DFT results

With DFT-r2SCAN, we obtain for a (113)-oriented BTaW2 surface (space group Cmcm) a surface energy of 3.65 J/m2.
With DFT-r2SCAN, we obtain for a (010)-oriented Lu2O7Si2 surface (space group P2_1/c) a surface energy of 1.22 J/m2.
With DFT-r2SCAN, we obtain for a (103)-oriented BeGeP2 surface (space group Pmma) a surface energy of 0.83 J/m2.
With r²SCAN+rVV10, we obtain for a (010)-oriented Be2CdTe3 surface (space group Cc) a surface energy of 0.47 J/m2.
With DFT-r2SCAN, we obtain for a (01-11)-oriented V2CH surface (space group P-3m1) a surface energy of 1.59 J/m2.
With DFT-r2SCAN, we obtain for the (110) surface of Sr2VMoO6 (space group Fm-3m) a surface energy of 1.48 J/m2.
With DFT-r2SCAN, we obtain for a (201)-oriented HfIr2Sb2Zr surface (space group P-4m2) (remark: may be polar) a surface energy of 1.91 J/m2.
Calculations on the (001) surface of KTlRe2O8 (space group P1) with DFT-r2SCAN yield a surface energy of 0.17 J/m2.
Calculations on a (100)-oriented CoNbSn surface (space group F-43m) (no spin) with DFT-r2SCAN yield a surface energy of 2.44 J/m2.
With DFT-r2SCAN, we obtain for a (100)-oriented BNi4Si surface (space group Pm) (no spin) a surface energy of 2.29 J/m2.
With r²SCAN+rVV10, we obtain for a (10-13)-oriented GeHf4N3 surface (space group P6_3/mmc) a surface energy of 2.23 J/m2.
Calculations on a (111)-oriented ordered Hf0.5Ti0.5O2 surface (space group P2/c) with DFT-r2SCAN yield a surface energy of 1.37 J/m2.
Calculations on the (0001) surface of Nb4As3Se (space group P-6m2) with DFT-PBEsol yield a surface energy of 1.56 J/m2.
With r²SCAN+rVV10, we obtain for a (210)-oriented BiLiSe2 surface (space group P4_12_12) a surface energy of 0.38 J/m2.
Calculations on a (001)-oriented GeIn2N2O2 surface (space group Imma) with r²SCAN+rVV10 (remark: may be polar) yield a surface energy of 1.77 J/m2.
Calculations on a (0001)-oriented I2Zr surface (space group P6_3/mmc) with r²SCAN+rVV10 yield a surface energy of 0.15 J/m2.
With r²SCAN+rVV10, we obtain for a (01-12)-oriented Li3Lu3Pb2Te8 surface (space group R-3m) a surface energy of 0.44 J/m2.
Calculations on a (103)-oriented CaNi2Si2 surface (space group I4/mmm) (no spin) with DFT-r2SCAN yield a surface energy of 1.28 J/m2.
With DFT-PBEsol, we obtain for the (104) surface of YCoNiSi2 (space group I-4m2) a surface energy of 1.89 J/m2.
Calculations on a (001)-oriented F3N surface (space group Pnma) with r²SCAN+rVV10 yield a surface energy of 0.11 J/m2.
With DFT-r2SCAN, we obtain for the (112) surface of AuIr3O8 (space group Cmmm) a surface energy of 1.37 J/m2.
Calculations on a (0001)-oriented O3SnTi surface (space group P6_322) with DFT-r2SCAN yield a surface energy of 0.03 J/m2.
With DFT-r2SCAN, we obtain for the (110) surface of Be4AlPSe4 (space group Cmc21) a surface energy of 0.41 J/m2.
With DFT-r2SCAN, we obtain for the (001) surface of Cs4PrDy2BiSeS7 (space group Cm) a surface energy of 0.41 J/m2.
With DFT-r2SCAN, we obtain for a (100)-oriented N2NbO2P surface (space group I4_1md) a surface energy of 0.87 J/m2.
Calculations on the (211) surface of LiGaAl2O5 (space group Ima2) with DFT-r2SCAN yield a surface energy of 1.23 J/m2.
With DFT-r2SCAN, we obtain for a (01-18)-oriented Bi2Rh3 surface (space group R-3m) a surface energy of 1.01 J/m2.
With DFT-r2SCAN, we obtain for the (100) surface of HfTaO3N (space group P21) a surface energy of 1.57 J/m2.
With DFT-r2SCAN, we obtain for a (21-1)-oriented CrMnSiV2 surface (space group Cm) a surface energy of 2.33 J/m2.
With DFT-r2SCAN, we obtain for a (01-12)-oriented Al4BeMgMn2Mo3O16 surface (space group P3m1) (remark: may be polar) a surface energy of 1.64 J/m2.
With DFT-r2SCAN, we obtain for a (111)-oriented Fe2NiPt surface (space group P4/mmm) a surface energy of 2.10 J/m2.
With r²SCAN+rVV10, we obtain for a (100)-oriented ordered Ge0.5Si0.5F3 surface (space group C2/c) a surface energy of 0.39 J/m2.